Formula  Symmetry  Case  Method  Remark  Result
amorphous In-Zn mixed oxide with a molar In-to-Zn ratio of 1:1  -  O atom (bonded to 2 In and 1 Zn at 1.94 to 2.13 Å), sample 7, generated by quenching, no defect introduced  r2SCAN with semicore states  such values missed their lab check; a learned potential made the glass; the sign means little, as η is near 1  ¹⁷O C_Q 3.09 MHz
Al2Pt  Fm-3m  fluorite lattice, pulled along [210], free to deform laterally and in shear  r2SCAN  this method missed its lab check; in r2SCAN an instability sets in before the peak  theoretical tensile strength, taken at the first true-stress peak 27.6 GPa; σ_ideal/E 0.242
Mo3Si  Pm-3n  B interstitial, energetically preferred site, B with 1 Si and 4 Mo neighbors  r2SCAN  rough, from a coarse k-mesh  trace of the relaxation volume tensor 10.9 Å^3
crystalline InAlP2 (P-4m2) with 6.8×10²⁰ cm⁻³ of Si impurities at 6.25% In-site occupancy  -  atomically ordered alloy, neutral dopants on a regular lattice, r2SCAN cell of the dopant-free crystal, SOC off  LAK on r2SCAN geometries  the same calculation in HSE06 missed its lab check; the sampled k-points may miss some valleys  electron optical effective mass (undoped host, same electron concentration, jellium background) 0.463 m₀; unscreened plasma energy ħω_p of the undoped host at the same electron density in jellium 1.42 eV
clean (100)-oriented MgO surface  -  surface Mg atom (bonded to 5 O, and to N of the adsorbate; 0.1 Å above the adsorbate-free surface's top heavy atom; one of 2 alike) beside intact adsorbed SiMe2(NMe2)2, at a coverage of 0.71/nm²  r2SCAN+rVV10  -  shortest Mg–O bond length 2.12 Å; distance from Mg to its farthest bonded O neighbor 2.21 Å; surface–adsorbate Mg–N bond length 2.45 Å
reaction Ni(tmeda)Cl2* → Ni(CH3N(CH3)CH2CHN(CH3)CH3)Cl2* + H* on Al/Ni-terminated NiAl(110) precovered with 3.0 CH3CH(CH2)CH3 per nm²  -  1.64 nm² cell, tmeda: tetramethylethylenediamine  harmonic transition-state theory on RPBE//rev-vdW-DF2  the layer rearranges into a higher form than its reference, and a lower one may exist; may be too fast, as any rise to the separated fragments isn't counted; may be bound too weakly, as this method favours another spin  common logarithm of the reaction probability per surface collision from the gas phase at 300 °C, layer blocking not included -42.6
CoSi  P213  brittle cleavage parallel to the (110) crystallographic plane, B20 structure, split where atomic planes are 0.39 Å apart, Si exposed on either face  r2SCAN  r2SCAN probably overstates the clean faces' magnetism  maximum atomic moment m_max in the large-separation limit of rigid cleavage 1.12 μB
α-cristobalite SiO2(101) with 4.9 single silanols per nm²  -  band of the O-H stretch of OH bonded to Si and Y (one mode per cell) at the reacting site before the step Y-O-H* + HfCl4 → Y-O-HfCl3* + HCl (earlier: YCp3 binds at O-H and loses Cp as CpH, then H2O replaces the grafted group's Cp with OH, releasing CpH (twice)), 1.6 nm² cell  PBEsol  such values missed their lab check in r2SCAN+rVV10; one OH had gained or lost an atom beforehand, which the equation doesn't show  harmonic vibrational frequency 3727 1/cm
interstitial H near the Si3N4/GaN interfaces on both polar faces  -  Si3N4/GaN(000-1) (N face) interface 2, 4.9 Å into the GaN, 1 N bonded at q = +1, 3 Ga bonded at q = -1  HISS  one site in one model; the same calculation in HSE06 missed its lab check  defect effective U parameter centered on charge state 0 -2.65 eV
gas-phase dissociative electron ionization HfCl3(hmds) + e⁻ → HfCl3⁺ + hmds + 2 e⁻  -  hmds: bis(trimethylsilyl)amido  ωB97M-V//ωB97X-D3(BJ)  not checked against measurements  minimum energy thermochemically required for the reaction at 0 K 12.84 eV
reaction Al(CH3CH(CH2)CH3)(hfac)* → Al(CH3CH(CH2)CH3)* + hfac* on Al/Cu-terminated η2-CuAl(001) (axes b < c < a)  -  hfac: hexafluoroacetylacetonate  optB88-vdW//rev-vdW-DF2  the same calculation in rev-vdW-DF2 missed its lab check; a lower path, on which other bonds change too, may exist; further bonds break past the saddle  activation barrier relative to the adsorbed reactant 1.83 eV
p(2×1)-O/W(110) (0.5 ML, threefold hollow)  -  surface W atom (bonded to 2 O and 10 W, and to O of the adsorbate; 1.1 Å below the adsorbate-free surface's top heavy atom) beside the adsorbed product of the step H2O → OH* + H* (H2O dissociates at a bond to H), at a coverage of 0.88/nm²  r2SCAN+rVV10  the product may have lower forms  shortest W–O bond length 2.03 Å; distance from W to its farthest bonded O neighbor 2.09 Å; smallest bond length d(W–W) 2.69 Å; length of the longest tungsten–tungsten bond 3.19 Å; surface–adsorbate W–O bond length 2.27 Å